| Formula | Case | Functional | Remark | Result |
|---|---|---|---|---|
| hydroxylated SiO2(101) in the α-cristobalite phase with 4.9 single (Q³) silanol sites per nm² | reaction Mo(PhEt)2 → Mo(PhEt)* + PhEt (Mo(PhEt)2 = bis(ethylbenzene)molybdenum), 1.63 nm² periodic slab, gas held at 10 Pa | transition-state theory on HSE06-D3(BJ)//r2SCAN+rVV10 | r2SCAN+rVV10 missed its lab check on sticking probabilities; a lower path may exist; the products lie above the transition state | log10(k/s⁻¹) from the adsorbed state at 250 °C -12.7 |
| bare (111) face of platinum | H2 adsorbed on a full inhibitor layer of pyridine (bound by pyridine → C5H4N* + ½ H2; 4.2 per nm²), 1.67 nm² periodic slab model | RPBE//r2SCAN+rVV10 | r2SCAN+rVV10 missed its lab check on layers' densities and losses | molecular E_ads, negative for exothermic adsorption 0.08 eV |
| fully OH-covered 4H-SiC(0001) with one OH on each top Si site | tetrakis(tert-butoxo)hafnium adsorbed, 1.80 nm² periodic slab model | transition-state theory on ωB97M-V//r2SCAN+rVV10 | not checked against measurements; on the hexagonally stacked one of this polytype's two terraces | molecular desorption activation energy from the local Arrhenius slope at 250 °C 0.86 eV; decadic logarithm of the molecular desorption rate constant in s⁻¹ at 150 °C 9.1; decadic logarithm of the molecular desorption rate constant in s⁻¹ at 250 °C 11.1; decadic logarithm of the molecular desorption rate constant in s⁻¹ at 350 °C 12.4 |
| a-Si3N4 with 4.3 F/nm² and 4.3 NH/nm² | reaction N-H* + Ru(PhEt)(Et-chd) → N-Ru(Et-chd)(PhEt·H)* (Ru(PhEt)(Et-chd) = (1-ethyl-1,4-cyclohexadiene)(ethylbenzene)ruthenium), 1.16 nm² periodic slab, gas held at 10 Pa | transition-state theory on HSE06-D3(BJ)//r2SCAN+rVV10 | r2SCAN+rVV10 missed its lab check on sticking probabilities; a higher saddle may lie on the way; a lower path may exist; crowded by its periodic images; its edge-sharing tetrahedra may be unusually reactive; one patch of a glass that a learned potential made; the slab has a lower form; with estimated vibrations | log10(k/s⁻¹) from the adsorbed state at 250 °C -9.8 |
| amorphous HfO2 with 6.7 OH per nm², carrying the product of O-H* + Ru(PhEt)(Et-chd) → O-Ru(PhEt)(Et-chd·H)* | reaction Ru(PhEt)(Et-chd·H)* + H2 → RuH(PhEt)* + Et-chd·H2, 1.19 nm² cell | HSE06-D3(BJ)//r2SCAN+rVV10 | not checked against measurements; one patch of a glass that a learned potential made; the precursor's own reaction is doubtful | energy change of reaction from isolated reactants to adsorbed products 0.43 eV; reaction energy from the separated reactants to the separated products 0.69 eV; byproduct desorption energy, E_des 0.25 eV |
| amorphous Al2O3 with 7.2 F per nm² | reaction Ru(dmbd)(CO)3 → Ru(dmbd)(CO)2* + CO (Ru(dmbd)(CO)3 = tricarbonyl(2,3-dimethylbutadiene)ruthenium), 1.11 nm² cell | ωB97M-V//r2SCAN+rVV10 | r2SCAN+rVV10 missed its lab check on barriers; one patch of a glass that a learned potential made; the slab has a lower form | ΔE‡ (from the adsorbed state) 1.37 eV; transition-state energy referenced to the reactants at infinite separation 0.19 eV |
| amorphous WO3 with 4.1 OH per nm² (a model of tungsten's native oxide) | MoO2Cl2 adsorbed on a full inhibitor layer of 3-hexyne (bound by hexyne + H* → C6H11*; 2.7 per nm²), less one molecule per cell,, 1.46 nm² cell, gas at 10 Pa | transition-state theory on rev-vdW-DF2//r2SCAN+rVV10 | not checked against measurements; one patch of a glass that a learned potential made; with estimated vibrations | log10(equilibrium coverage) of the molecularly adsorbed species at 400 °C, as a fraction of sites and with reactions neglected -10.0 |
| bare (100) face of copper | bis(ethylcyclopentadienyl)ruthenium adsorbed on a full inhibitor layer of (dimethylamino)trimethylsilane (bound by SiMe3(NMe2) → SiC5H14N* + ½ H2; 2.0 per nm²), 1.01 nm² periodic slab model | transition-state theory on optB88-vdW//r2SCAN+rVV10 | not checked against measurements; crowded by its periodic images; with estimated vibrations | molecular desorption activation energy from the local Arrhenius slope at 250 °C 0.94 eV; decadic logarithm of the molecular desorption rate constant in s⁻¹ at 150 °C 7.1; decadic logarithm of the molecular desorption rate constant in s⁻¹ at 250 °C 9.2; decadic logarithm of the molecular desorption rate constant in s⁻¹ at 350 °C 10.7 |